Calculated properties

We ran DFT (r2SCAN) on a lithium-on-gallium substitution complexed with an oxygen vacancy in monoclinic Ga2O3 (q = 0, sites: O (3 Ga at 1.84–1.94 Å) and Ga (4 O at 1.84–1.87 Å)) (remark: such values missed their lab check) and found that its O 1s binding-energy shift from the defect-free crystal in the initial-state approximation (average of 2 atoms 2.1 Å from the defect center) is -1.37 eV, its defect-induced change in the 1s binding energy of one oxygen atom 2.4 Å from the center of the defect (initial-state model, relative to the perfect crystal) is -1.13 eV, its O 1s binding-energy shift from the defect-free crystal in the initial-state approximation (average of 2 atoms 3.1 Å from the defect center) is 0.36 eV, its defect-induced change in the 1s binding energy of one oxygen atom 3.6 Å from the center of the defect (initial-state model, relative to the perfect crystal) is 0.68 eV, its O 1s binding-energy shift from the defect-free crystal in the initial-state approximation (average of 2 atoms 3.7 Å from the defect center) is 0.32 eV and its defect-induced change in the 1s binding energy of one oxygen atom 3.9 Å from the center of the defect (initial-state model, relative to the perfect crystal) is -0.17 eV.
When F on O's site next to La on Zr's site in monoclinic ZrO2 (P21/c) (charge 0, on the O site with 3 Zr at 2.05 to 2.16 Å) is calculated with DFT (r2SCAN) (remark: such values missed their lab check), the defect-induced change in the 1s binding energy of one oxygen atom 2.2 Å from the center of the defect (initial-state model, relative to the perfect crystal) is -0.18 eV, the defect-induced change in the 1s binding energy of one oxygen atom 2.3 Å from the center of the defect (initial-state model, relative to the perfect crystal) is -0.13 eV, the defect-induced change in the 1s binding energy of one oxygen atom 2.4 Å from the center of the defect (initial-state model, relative to the perfect crystal) is -0.34 eV, the defect-induced change in the 1s binding energy of one oxygen atom 2.6 Å from the center of the defect (initial-state model, relative to the perfect crystal) is -0.10 eV, the defect-induced change in the 1s binding energy of one oxygen atom 3.0 Å from the center of the defect (initial-state model, relative to the perfect crystal) is 0.06 eV and the defect-induced change in the 1s binding energy of one oxygen atom 3.2 Å from the center of the defect (initial-state model, relative to the perfect crystal) is 0.02 eV.
When a copper-on-lanthanum substitution in hexagonal La2O3 (P-3m1, no. 164) (q = -2) is calculated with DFT (r2SCAN) (remark: such values missed their lab check), the defect-induced change in the 1s binding energy of one oxygen atom 4.1 Å from the center of the defect (initial-state model, relative to the perfect crystal) is -0.13 eV and the defect-induced change in the 1s binding energy of one oxygen atom 4.2 Å from the center of the defect (initial-state model, relative to the perfect crystal) is -0.17 eV.
We ran DFT (r2SCAN) on an indium-on-hafnium substitution complexed with a tantalum-on-hafnium substitution in m-HfO2 (q = 0) (remark: such values missed their lab check) and found that its initial-state O 1s ΔBE referenced to the defect-free host (1 atom, distance to defect center 3.1 Å, algebraic minimum over 2 nonequivalent sites at that distance) is -0.15 eV, its initial-state O 1s core-level binding energy shift relative to the pristine crystal for an atom 3.1 Å from the defect center (higher value of 2 inequivalent site types at that distance) is 0.21 eV, its defect-induced change in the 1s binding energy of one oxygen atom 3.3 Å from the center of the defect (initial-state model, relative to the perfect crystal) is 0.30 eV, its defect-induced change in the 1s binding energy of one oxygen atom 3.4 Å from the center of the defect (initial-state model, relative to the perfect crystal) is -0.10 eV, its defect-induced change in the 1s binding energy of one oxygen atom 3.8 Å from the center of the defect (initial-state model, relative to the perfect crystal) is 0.27 eV and its defect-induced change in the 1s binding energy of one oxygen atom 3.9 Å from the center of the defect (initial-state model, relative to the perfect crystal) is -0.33 eV.
When a gallium-on-germanium substitution complexed with an oxygen vacancy in rutile GeO2 (P42/mnm, no. 136) (q = -1) is calculated with DFT (r2SCAN) (remark: such values missed their lab check), the defect-induced change in the 1s binding energy of one oxygen atom 3.5 Å from the center of the defect (initial-state model, relative to the perfect crystal) is -0.60 eV.
We ran DFT (r2SCAN) on La on Hf's site next to interstitial H in HfZrO4 (Pc) (polar orthorhombic phase, Hf and Zr in alternate (001) planes, charge 0) (remark: such values missed their lab check) and found that its defect-induced change in the 1s binding energy of one oxygen atom 1.2 Å from the center of the defect (initial-state model, relative to the perfect crystal) is 1.46 eV, its defect-induced change in the 1s binding energy of one oxygen atom 2.1 Å from the center of the defect (initial-state model, relative to the perfect crystal) is -0.26 eV, its defect-induced change in the 1s binding energy of one oxygen atom 2.3 Å from the center of the defect (initial-state model, relative to the perfect crystal) is -0.22 eV, its defect-induced change in the 1s binding energy of one oxygen atom 2.5 Å from the center of the defect (initial-state model, relative to the perfect crystal) is -0.22 eV, its defect-induced change in the 1s binding energy of one oxygen atom 2.8 Å from the center of the defect (initial-state model, relative to the perfect crystal) is -0.26 eV and its defect-induced change in the 1s binding energy of one oxygen atom 2.9 Å from the center of the defect (initial-state model, relative to the perfect crystal) is 0.08 eV.
When a fluorine-on-oxygen substitution complexed with a fluorine-on-oxygen substitution in wurtzite BeO (q = 0) is calculated with DFT (r2SCAN) (remark: such values missed their lab check), the initial-state O 1s ΔBE referenced to the defect-free host (1 atom, distance to defect center 2.4 Å, algebraic minimum over 2 nonequivalent sites at that distance) is -0.41 eV, the initial-state O 1s core-level binding energy shift relative to the pristine crystal for an atom 2.4 Å from the defect center (higher value of 2 inequivalent site types at that distance) is -0.10 eV, the defect-induced change in the 1s binding energy of one oxygen atom 3.0 Å from the center of the defect (initial-state model, relative to the perfect crystal) is 0.08 eV, the defect-induced change in the 1s binding energy of one oxygen atom 3.4 Å from the center of the defect (initial-state model, relative to the perfect crystal) is 0.11 eV, the initial-state O 1s ΔBE referenced to the defect-free host (1 atom, distance to defect center 3.6 Å, algebraic minimum over 2 nonequivalent sites at that distance) is 0.02 eV and the initial-state O 1s core-level binding energy shift relative to the pristine crystal for an atom 3.6 Å from the defect center (higher value of 2 inequivalent site types at that distance) is 0.12 eV.
When a fluorine-on-oxygen substitution complexed with a silicon-on-yttrium substitution in cubic Y2O3 (Ia-3, no. 206) (q = 0, 6-fold coordinated Y site, host Y–O bond lengths 2.25–2.33 Å) is calculated with DFT (r2SCAN) (remark: such values missed their lab check), the initial-state O 1s core-level binding energy shift relative to the pristine crystal for an atom 3.8 Å from the defect center (higher value of 2 inequivalent site types at that distance) is 0.14 eV and the defect-induced change in the 1s binding energy of one oxygen atom 4.1 Å from the center of the defect (initial-state model, relative to the perfect crystal) is 0.08 eV.